First-principles data

Task: estimate the r²SCAN+rVV10 result for Mg2PoTe in #156.
Answer: crystallographic density Dx 4.59 g/cc, energy relative to competing phases 3 meV/atom and cohesive energy Ec 3.02 eV per atom

Q: What does r²SCAN+rVV10 give for Ca11Te9Cl4 in #166?
A: The crystallographic density Dx is 3.96 g/cc, the energy relative to competing phases is 13 meV/atom and the cohesive energy Ec is 4.29 eV per atom.

Task: estimate the r²SCAN+rVV10 result for K2NaP in #194.
Answer: crystallographic density Dx 1.85 g/cc, energy relative to competing phases -23 meV/atom and cohesive energy Ec 2.06 eV per atom

Q: What does r²SCAN+rVV10 give for vacancy-ordered double perovskite potassium hexachlorotitanate in #225?
A: The crystallographic density Dx is 2.48 g/cc, the energy relative to competing phases is -80 meV/atom and the cohesive energy Ec is 3.78 eV per atom.
Experiment gives it a density of 2.4 g/cm³ (298 K).

Q: What does DFT (r2SCAN) give for NbNiSi in #62?
A: The crystallographic density Dx is 7.43 g/cc, the energy relative to competing phases is -47 meV/atom, the cohesive energy Ec is 6.01 eV per atom and the DOS(EF) is 0.61 per eV per atom.

Q: What does DFT (r2SCAN) give for Mg3NiPd2 in #65?
A: The crystallographic density Dx is 6.32 g/cc, the energy relative to competing phases is 36 meV/atom, the cohesive energy Ec is 3.49 eV per atom and the DOS(EF) is 0.43 per eV per atom.

Q: What does DFT (r2SCAN) give for Ni2Si (dinickel silicide) in #189?
A: The crystallographic density Dx is 7.51 g/cc, the energy relative to competing phases is -42 meV/atom, the cohesive energy Ec is 5.18 eV per atom and the DOS(EF) is 0.30 per eV per atom.
Experiment gives Ni2Si (Pnma) a density of 7.2 g/cm³ (290 K).

Task: estimate the DFT (r2SCAN) result for NpNCl in #129.
Answer: crystallographic density Dx 9.02 g/cc and cohesive energy Ec 5.50 eV per atom

Task: estimate the DFT (PBE) result for BaPt in Fm-3m.
Answer: crystallographic density Dx 8.29 g/cc, energy relative to competing phases 148 meV/atom and cohesive energy Ec 4.36 eV per atom

Task: estimate the DFT (r2SCAN) result for Ca3Mg4Si4 in #71.
Answer: crystallographic density Dx 2.27 g/cc, cohesive energy Ec 3.31 eV per atom and DOS(EF) 0.113 per eV per atom

Q: What does r²SCAN+rVV10 give for RbTlO2 in #194?
A: The crystallographic density Dx is 8.10 g/cc, the energy relative to competing phases is -86 meV/atom and the cohesive energy Ec is 3.42 eV per atom.

Q: What does DFT-LDA give for CaBe2Ge2-type NdNi2As2?
A: The crystallographic density Dx is 8.71 g/cc and the DOS(EF) is 0.33 per eV per atom.

Q: What does DFT (r2SCAN) give for U2SiSb in C2/m?
A: The crystallographic density Dx is 9.75 g/cc, the cohesive energy Ec is 5.03 eV per atom and the DOS(EF) is 0.331 per eV per atom.

Task: estimate the r²SCAN+rVV10 result for TlScSe2 in P-3m1.
Answer: crystallographic density Dx 6.51 g/cc, energy relative to competing phases 26 meV/atom and cohesive energy Ec 4.42 eV per atom

Task: estimate the DFT (r2SCAN) result for YAcS2 in #166.
Answer: crystallographic density Dx 6.42 g/cc, energy relative to competing phases 25 meV/atom, cohesive energy Ec 5.64 eV per atom and DOS(EF) 0.44 per eV per atom

Q: What does DFT (r2SCAN) give for hexagonal potassium hexafluorogermanate in #186?
A: The crystallographic density Dx is 3.38 g/cc, the energy relative to competing phases is -73 meV/atom and the cohesive energy Ec is 4.20 eV per atom.
Experimentally, K2GeF6 (hexagonal) has a density of 3.32 g/cm³.

Q: What does DFT (r2SCAN) give for MoIrPd2 in #10?
A: The crystallographic density Dx is 14.02 g/cc, the energy relative to competing phases is 41 meV/atom, the cohesive energy Ec is 5.40 eV per atom and the DOS(EF) is 0.86 per eV per atom.

Task: estimate the r²SCAN+rVV10 result for SrAuSb in #194.
Answer: crystallographic density Dx 8.12 g/cc, energy relative to competing phases -133 meV/atom, cohesive energy Ec 3.85 eV per atom and DOS(EF) 0.03 per eV per atom

Q: What does DFT (r2SCAN) give for NiCu2Zn3 in #123?
A: The crystallographic density Dx is 8.70 g/cc, the energy relative to competing phases is 9 meV/atom, the cohesive energy Ec is 2.96 eV per atom and the DOS(EF) is 0.35 per eV per atom.

Task: estimate the DFT (r2SCAN) result for ZrSnO4 in P2/c.
Answer: crystallographic density Dx 6.21 g/cc, energy relative to competing phases 40 meV/atom and cohesive energy Ec 6.15 eV per atom

Q: What does r²SCAN+rVV10 give for BaIBr (barium bromoiodide) in #62?
A: The crystallographic density Dx is 5.16 g/cc, the energy relative to competing phases is -46 meV/atom and the cohesive energy Ec is 4.09 eV per atom.
Measurements on BaIBr (Pnma) find a density of 5.2 g/cm³ (single crystal, Eu-doped).

Task: estimate the optB86b-vdW result for ordered Ga0.5Al0.5P in #115.
Answer: crystallographic density Dx 3.20 g/cc and energy relative to competing phases 3 meV/atom

Q: What does DFT (PBEsol) give for Ti2W2Al2C5 in #187?
A: The crystallographic density Dx is 8.13 g/cc and the DOS(EF) is 0.13 per eV per atom.

Q: What does r²SCAN+D3 give for LaOBr (lanthanum oxybromide) in #129?
A: The crystallographic density Dx is 6.11 g/cc and the energy relative to competing phases is -177 meV/atom.
As measured, LaOBr (P4/nmm) has a density of 6.11 g/cm³ (PbFCl type, X-ray density from lattice constants, X-ray diffraction).

Task: estimate the DFT (r2SCAN) result for Ni7Pb4As6 in #166.
Answer: crystallographic density Dx 9.20 g/cc, energy relative to competing phases 39 meV/atom, cohesive energy Ec 3.79 eV per atom and DOS(EF) 0.50 per eV per atom

Task: estimate the r²SCAN+rVV10 result for spinel Lu2MgSe4.
Answer: crystallographic density Dx 6.18 g/cc, energy relative to competing phases -2 meV/atom and cohesive energy Ec 5.03 eV per atom

Task: estimate the r²SCAN+rVV10 result for AgSb2Te4 in #166.
Answer: crystallographic density Dx 6.84 g/cc, energy relative to competing phases -1 meV/atom, cohesive energy Ec 2.80 eV per atom and DOS(EF) 0.41 per eV per atom

Task: estimate the DFT (r2SCAN) result for Mg2Cu2GaAl in Ama2.
Answer: crystallographic density Dx 4.93 g/cc, energy relative to competing phases -8 meV/atom, cohesive energy Ec 3.17 eV per atom and DOS(EF) 0.19 per eV per atom

Q: What does r²SCAN+rVV10 give for LaBiOSeS in #129?
A: The crystallographic density Dx is 6.63 g/cc, the energy relative to competing phases is 36 meV/atom and the cohesive energy Ec is 5.00 eV per atom.

Task: estimate the DFT (PBE) result for niobium trisulfide-V in #11.
Answer: crystallographic density Dx 3.83 g/cc, energy relative to competing phases 43 meV/atom, cohesive energy Ec 4.82 eV per atom and DOS(EF) 0.29 per eV per atom
When NbS3 (distorted ZrSe3 type, P-1) is measured, the density is 4.143 g/cm³.

Q: What does DFT (r2SCAN) give for ThCu2P2 in P4/nmm?
A: The crystallographic density Dx is 8.53 g/cc, the cohesive energy Ec is 4.78 eV per atom and the DOS(EF) is 0.374 per eV per atom.

Q: What does DFT (r2SCAN) give for SrCu2GeS4 in #23?
A: The crystallographic density Dx is 4.10 g/cc.
Experimentally, SrCu2GeS4 (trigonal) has a density of 4.12 g/cm³ (from lattice parameters, X-ray).